Computed values

At the HSE06 level, oxygen replacing fluorine (O_{F}) in BaF12Sb2 [P-1] (site 2i at 0.13 0.46 0.85) (remark: further charges may be stable) shows a (−/0) acceptor level above the valence band of 4.28 eV and a (−/0) acceptor level below the conduction band of 3.10 eV. At the r²SCAN with HSE06 band edges level, the cobalt interstitial (Co_{i}) in AlN (remark: further charges may be stable) shows a ZPL position for hole capture by a center of charge 0 of 4.16 eV, a dFC (hole capture, initial charge state 0) of 1.30 eV, an average phonon energy ⟨ħω⟩ for hole trapping at a defect of charge 0 of 59 meV, a S (Huang–Rhys, lower bound) for h⁺ capture at q = 0 of 22.1, a classical activation barrier to radiationless hole capture at a centre of charge 0 of 1.58 eV and a PL peak position for radiative hole capture by the 0 charge state of 2.86 eV. At the DD-RSH-CAM level, lithium replacing zinc (Li_{Zn}) in N3TaZn2 [Cmc2_1] (remark: further charges may be stable) shows a (−/0) acceptor level above the valence band of 0.58 eV and a (−/0) acceptor level below the conduction band of 3.46 eV. According to r²SCAN with HSE06 band edges, F vacancy in BaZnAsF [P4/nmm] has a (0/+) donor level above the valence band of 0.99 eV and a (0/+) donor level below the conduction band of 0.01 eV. At the r2SCAN level, a neutral nickel vacancy defect (Vac_{Ni}) in LaNiP [P6_3/mmc] (Ni-rich) shows an unrelaxed formation energy E_f of 0.85 eV and a change in total magnetic moment of 0.0 μB. According to r²SCAN with HSE06 band edges, oxygen replacing nitrogen (O_{N}) in N6Sr5Ti2 [C2/c] (site 8f at 0.06 0.48 0.38) (remark: further charges may be stable) has a ZPL position for hole capture by a center of charge 0 of 2.21 eV, a dFC (hole capture, initial charge state 0) of 0.48 eV, an average phonon energy ⟨ħω⟩ for hole trapping at a defect of charge 0 of 65 meV, a S (Huang–Rhys, lower bound) for h⁺ capture at q = 0 of 7.4, a classical activation barrier to radiationless hole capture at a centre of charge 0 of 1.54 eV and a PL peak position for radiative hole capture by the 0 charge state of 1.73 eV. At the r2SCAN level, the (001) surface of Fe3AlSi2 [P4/mmm] (ending in half a plane of Si over Fe) shows a mean specific surface energy of 3.15 J m⁻² and an azimuthally averaged mean surface stress (tensile > 0) of 0.1 N/m. At the r²SCAN+rVV10 with HSE06 band edges level, oxygen replacing nitrogen (O_{N}) in C28H16Cu2FeN12 [P-1] (site 2i at 0.2 0.79 0.02) shows a (0/+) donor level above the valence band of 1.72 eV and a (0/+) donor level below the conduction band of 1.00 eV. At the r2SCAN level, the (110) face of trirutile Al2O6Te (outermost layer 3 O, subsurface Al4Te2O6, from the bulk band edges) shows an ionization potential (IP) of 8.44 eV. According to r²SCAN+rVV10 with HSE06 band edges, chlorine replacing selenium (Cl_{Se}) in AgAuSe3Te [P2_1/m] (site 2e at 0.4 0.25 0.35, in the growth that favours it most) (remark: further charges may be stable) has an E_f(q = +1, EF = E_VBM) of 1.06 eV and an E_f(q = 0, EF = E_VBM) of 1.26 eV. At the r²SCAN with HSE06 band edges level, zirconium replacing neodymium (Zr_{Nd}) in KNaNdO5Ta [P4/nmm] (remark: further charges may be stable) shows a ZPL position for hole capture by a center of charge 0 of 4.03 eV, a dFC (hole capture, initial charge state 0) of 0.93 eV, an average phonon energy ⟨ħω⟩ for hole trapping at a defect of charge 0 of 63 meV, a S (Huang–Rhys, lower bound) for h⁺ capture at q = 0 of 14.8, a classical activation barrier to radiationless hole capture at a centre of charge 0 of 2.56 eV and a PL peak position for radiative hole capture by the 0 charge state of 3.09 eV. At the r²SCAN+rVV10 with HSE06 band edges level, arsenic replacing selenium (As_{Se}) in AgP2ScSe6 [P-31c] (remark: further charges may be stable) shows a zero-phonon line (ZPL) for electron capture at q = 0 of 1.53 eV, a relaxation energy for electron capture in charge state 0 of 0.34 eV, an average vibrational quantum for electron capture by a centre of charge 0 of 26 meV, a lower bound to the Huang-Rhys S factor for electron capture at a centre in charge state 0 of 13.1, a classical activation energy for non-radiative electron capture by a centre of charge 0 of 1.06 eV and a photoluminescence peak energy for radiative recombination of a conduction-band electron with the defect in charge state 0 of 1.19 eV. At the r²SCAN+rVV10 with HSE06 band edges level, V on Hg's site in HgBeTe2 [I-42d] (in the growth that favours it most) (remark: further charges may be stable) shows an E_f(q = +1, EF = E_VBM) of 0.53 eV, an E_f(q = 0, EF = E_VBM) of 1.09 eV, an E_f(q = -1, EF = E_VBM) of 2.87 eV and an E_f(q = -2, EF = E_VBM) of 5.20 eV. According to HSE06, the hydrogen-vacancy pair (H_{i}–Vac_{O}) in sinoite (N2OSi2) (remark: the atom fills the vacancy) has a (−/+) transition level above the valence band of 3.75 eV and a (−/+) transition level below the conduction band of 2.85 eV. At the r2SCAN level, nitrogen hopping between interstitial positions in Ru shows a [0 0 1] migration barrier of 0.99 eV and an upper limit on E_mig for 3D diffusion of 1.08 eV. At the r2SCAN level, the (10-10) face of As2NiZr2 [P6_3/mmc] (outermost layer As (out of Zr2As), subsurface 2 Zr (out of Zr2As) and Ni2As2) shows a γ_surf of 1.55 J m⁻². At the HSE06 level, the (10-11) surface of PbSb2O6-type CaSb2O6 [P-31m] (ending in O over O and Sb, from the bulk band edges) shows an ionization potential (IP) of 8.88 eV. According to r²SCAN+rVV10 with HSE06 band edges, lithium replacing magnesium (Li_{Mg}) in Cd3Mg2S4Te [I-4m2] has a (−/0) acceptor level above the valence band of 0.11 eV and a (−/0) acceptor level below the conduction band of 1.66 eV. According to r²SCAN with HSE06 band edges, orthorhombic LaO3Sc (remark: only lower bounds) has a p-type pinning level above the valence band edge of 0.78 eV and an n-type pinning energy below the conduction band minimum of 0.33 eV. At the r2SCAN level, the (10-11) face of Ir3MgSi7 [R-3c] (outermost layer half a plane of IrSi, subsurface Mg and, on the other side, outermost layer half a plane of IrSi, subsurface Si, Si, IrSi and Si) shows a mean specific surface energy of 1.70 J m⁻² and an azimuthally averaged mean surface stress (tensile > 0) of 0.6 N/m. According to HSE06, the (10-2) face of P5Tm [P2_1/m] (outermost layer half a plane of P, subsurface TmP2, from the bulk band edges) (remark: 4f levels left out) has an electron affinity of 4.83 eV. According to r²SCAN+rVV10 with HSE06 band edges, the hydrogen interstitial (H_{i}) in I7Nb3Te [P3m1] (in equilibrium with the phases into which the crystal would decompose) has an E_f(q = +1, EF = E_VBM) of 0.74 eV, an E_f(q = 0, EF = E_VBM) of 1.33 eV and an E_f(q = -1, EF = E_VBM) of 2.51 eV. According to r²SCAN+rVV10 with HSE06 band edges, La on Ba's site in BaB2Se4 [Cccm] (in the growth that favours it most) (remark: further charges may be stable) has an E_f(q = +1, EF = E_VBM) of -0.18 eV. According to r2SCAN, a random alloy of GeSn (Sn content 50%) [Fd-3m] has an average NN distance d(Ge–Ge) of 2.51 Å, a ⟨dNN(Ge–Sn)⟩ of 2.66 Å and an average NN distance d(Sn–Sn) of 2.80 Å. According to HSE06, the sulfur-nitrogen pair (S_{C}–N_{C}) in 4H-CSi has a net spin magnetic moment ms at defect charge +3 of 0 μB, a net spin magnetic moment ms at defect charge +2 of 1 μB, a net spin magnetic moment ms at defect charge +1 of 0 μB and a net spin magnetic moment ms at defect charge 0 of 1 μB. At the r²SCAN+rVV10 with HSE06 band edges level, chromium replacing copper (Cr_{Cu}) in CuSbSr [P6_3/mmc] shows a no. of unpaired electrons for defect charge 0 of 5. At the r²SCAN with HSE06 band edges level, the beryllium self-interstitial (Be_{i}) in Be3Se4Zn [P-43m] (in the growth that favours it most) shows an E_f(q = +2, EF = E_VBM) of -0.75 eV, an E_f(q = +1, EF = E_VBM) of 2.23 eV, an E_f(q = -1, EF = E_VBM) of 7.46 eV and an E_f(q = -2, EF = E_VBM) of 10.54 eV. At the r2SCAN level, the (110) face of La2Ni3 [Cmce] (outermost layer Ni, subsurface LaNi and, on the other side, outermost layer LaNi, subsurface LaNi) shows a mean specific surface energy of 1.08 J m⁻² and an azimuthally averaged mean surface stress (tensile > 0) of 2.0 N/m. According to r²SCAN with HSE06 band edges, N on O's site in BaTi2O5 [Pnma] (site 4c at 0.33 0.25 0.07) (remark: further charges may be stable) has a full width at half maximum of the emission band at 300 K for electron capture at charge 0 of 0.69 eV. At the r²SCAN with HSE06 band edges level, interstitial H in KNaLaNbO5 [P4/nmm] shows a (−/+) transition level above the valence band of 3.31 eV and a (−/+) transition level below the conduction band of 1.76 eV. At the r²SCAN with HSE06 band edges level, the hydrogen interstitial (H_{i}) in B6HfO18Sr7 [R-3] (in the growth that favours it most) shows a defect formation energy with EF halfway between the VBM and CBM of 1.44 eV. At the r2SCAN level, a dilute Se solute in Cu3Mn [Pm-3m] (remark: it replaces Cu; with a chemical potential of 0.0 eV for the replaced atom) shows a solution energy relative to the elemental solute of 0.02 eV.